Computed values

Calculations on a (010) slab of monoclinic Al3BN4 (Cm) with band alignment in G0W0 (on r2SCAN's bands) (remark: the crystal distorts in a learned potential) yield an ionisation energy by G0W0 at the most stable face of 6.99 eV and an electron affinity by G0W0 at the most stable face of 1.01 eV.